Simulation summary

[r2SCAN meta-GGA] double perovskite La2MgPtO6 (010), 2 O termination above La, from the bulk band edges: CBM depth below vacuum = 2.8 eV
[r2SCAN meta-GGA] MgAs2 (100) (I4122), 2 As termination above As, from the bulk band edges: CBM depth below vacuum = 4.6 eV
[HSE06 hybrid DFT] MgNb3O8 (40-1) (Cm), 0.5 O (out of 2 O) termination above O, from the bulk band edges: CBM depth below vacuum = 3.8 eV
[r2SCAN meta-GGA] Ag2FeGeSe4 (110) (Pmn21), Fe termination above Se, from the bulk band edges: CBM depth below vacuum = 4.7 eV
[r²SCAN+rVV10] ilmenite-type TiSnO3 (0001) (R-3), Sn termination above 3 O, from the bulk band edges: CBM depth below vacuum = 3.4 eV
[HSE06 hybrid DFT] Ag2SnSiTe4 (110) (Fmm2), Te termination above Te and Ag2SnSi, from the bulk band edges: CBM depth below vacuum = 4.4 eV
[HSE06 hybrid DFT] MgZnO2 (10-17) (R-3m), a half layer of Zn termination above O, from the bulk band edges: CBM depth below vacuum = 1.5 eV
[HSE06 hybrid DFT] Mn3(PO4)2 (P21/c), (011) surface, ending in half a plane of O over Mn, half a plane of O and P, from the bulk band edges: CBM depth below vacuum = 2.5 eV
[r2SCAN meta-GGA] GeB3 (Imma), (010) surface, ending in half a plane of Ge over Ge, from the bulk band edges: CBM depth below vacuum = 3.6 eV
[r2SCAN meta-GGA] GeSiO4 (0001) (P3121), O termination above Ge, from the bulk band edges: CBM depth below vacuum = 5.1 eV
[HSE06 hybrid DFT] Ag2SiS3 (100) (Cmc21), AgS termination above SiS, from the bulk band edges: CBM depth below vacuum = 3.9 eV
[HSE06 hybrid DFT] Ba5Nb2O9(O2) (C2/c), (001) surface, ending in half a plane of O over Ba, from the bulk band edges: CBM depth below vacuum = -0.4 eV
[r2SCAN meta-GGA] YCu2O4 (C2/c), (11-1) surface, ending in O over O and 3 Cu, from the bulk band edges: CBM depth below vacuum = 6.4 eV
[HSE06 hybrid DFT] AgRuO3 (R-3), (10-14) surface, ending in Ag over RuO, from the bulk band edges: CBM depth below vacuum = 5.3 eV
[r2SCAN meta-GGA] CuInSiS4 (100) (I-4), a half layer of S termination above S, from the bulk band edges: CBM depth below vacuum = 4.6 eV
[HSE06 hybrid DFT] SrIr2P2 (10-11) (P3221), SrIr termination above P, from the bulk band edges: CBM depth below vacuum = 2.8 eV